When a (11-20)-oriented CrTiSb₂ surface (space group P-3m1, no. 164) (t_film = 8.1 Å) is calculated with GGA-PBEsol, the net spin moment is 0.7 Bohr magnetons per atom. When a (11-20)-oriented ordered Cd₀.₅Hg₀.₅Se₀.₂₅Te₀.₇₅ surface (space group P3m1, no. 156) (t_film = 9.1 Å) is calculated with GGA-PBEsol, the surface energy γ is 0.2 J m⁻². We ran r2SCAN+rVV10 on Au_Cu in L10 CuNi (space group P4/mmm, no. 123) (1 of 16 replaced) (remark: doubtful) and found that its DOS within ~0.4 eV of EF is 1.054 states/eV per atom. When Se_S (site 3 of 4) in ordered W₀.₂₅Mo₀.₇₅STe (space group P3m1, no. 156) (1 of 16 replaced) is calculated with r²SCAN (remark: doubtful: it includes the strain energy of another functional's geometry), the substitution energy E_sub is 0.2 eV. When the (10-10) surface of InGaN2 (space group R-3m) (3.7 Å film) is calculated with r²SCAN, the vacuum work function is 5.4 eV. We ran GLLB-SC on a (11-20)-oriented Al₂GaP₃ surface (space group P3m1, no. 156) (t_film = 5.8 Å) and found that its theoretical energy band gap is 1.3 eV. We ran r²SCAN on a (11-20)-oriented ordered Zn₀.₅Hg₀.₅Se₀.₅Te₀.₅ surface (space group R3m, no. 160) (t_film = 6.4 Å) and found that its surface energy γ is 0.2 J m⁻². When Y₄LaN₅ (space group R-3m, no. 166) is calculated with r2SCAN+rVV10, the volume is 15 Å^3/atom. We ran GGA-PBE on v_Ge[0] in B20 cobalt monogermanide (space group P2₁3, no. 198) (32-atom supercell) (remark: doubtful: the moment doesn't fit the electron count, so bands are partly filled on this k-mesh) and found that its theoretical energy of the lowest unoccupied state relative to the highest occupied state is 0.000 eV. We ran GGA-PBE on Nᵢ[0] in face-centered cubic iridium (27-atom supercell) and found that its DOS within ~0.4 eV of EF is 0.892 states/eV per atom. We ran GGA-PBE on NiCu2 (space group I4/mmm) and found that its a is 2.537 Å and its lattice parameter c is 10.74 Å. We ran GGA-PBEsol on BaSrZr2O6 (space group Pmm2) and found that its average electron effective mass is 0.54 m₀. When wolframite-type zinc tungstate is calculated with HSE06@PBE, the theoretical direct gap Eg,dir is 4.678 eV. When the (110) surface of zinc-blende GaN (space group F-43m) (6.4 Å film) is calculated with GGA-PBE, the ionisation energy is 5.7 eV. Experimentally, GaN (P63mc) has an ionisation energy of 7.5 eV (p-type; sum of electron affinity and band gap). When a neutral Mo vacancy (site 1 of 2) in MoN (space group P63/mmc) (32-atom cell, N-rich) is calculated with DFT-LDA (remark: doubtful: it includes the strain energy of another functional's geometry), the energy of formation is 0.4 eV. We ran GGA-PBE on the (100) surface of tetragonal Fe2As (space group P4/nmm) (5.5 Å film) and found that its DOS within ~0.2 eV of EF is 0.807 states/eV per atom, its near-EF spin polarization is -15.05 % and its largest on-site spin moment is 2.584 Bohr magnetons. We ran GGA-PBEsol on Al₃P₂Sb (space group I-4m2, no. 119) and found that its volume is 23 Å^3/atom. We ran GGA-PBE on v_Ru[0] in RuTiO₄ (space group P-42₁m, no. 113) (24-atom simulation cell, with respect to the elemental phases) and found that its energy of formation is 4.0 eV. When L12 Ni3Fe (space group Pm-3m) is calculated with WC, the net spin moment is 1.2 Bohr magnetons per atom. As measured, it has a saturation moment per atom of 1.22 μB (single crystal, 300 K, atomically ordered, volume magnetization). When a (11-20)-oriented LuCsS₂ surface (space group P6₃/mmc, no. 194) (t_film = 7.9 Å) is calculated with GGA-PBEsol, the mean nearest-neighbor separation is 2.749 Å, the height difference between the highest and lowest nuclei in the film is 7.112 Å and the minimum nearest-neighbour distance is 2.504 Å. When a thin (111)-oriented layer of Ga₆MnLa₂ (roughly 10 angstroms thick, using the ordered phase's crystallographic axes) is calculated with GGA-PBE, the vacuum work function is 3.8 eV. We ran DFT-LDA on a (010)-oriented ordered NiGe₀.₅Si₀.₅ surface (space group Pmn2₁, no. 31) (t_film = 10.5 Å) (remark: doubtful: it includes the strain energy of another functional's geometry) and found that its surface energy γ is 2.2 J m⁻². We ran GGA-PBEsol on a neutral O vacancy (site 5 of 5) in K2TaNbO6 (space group Pm) (30-atom cell) (remark: doubtful: the moment doesn't fit the electron count, so bands are partly filled on this k-mesh) and found that its net magnetic moment of the simulation cell (spin only) is 0.666 Bohr magnetons and its largest on-site spin moment is 0.077 Bohr magnetons. When NdLaO₃ (space group P3m1, no. 156) is calculated with DFT-LDA, the volume is 15 Å^3/atom.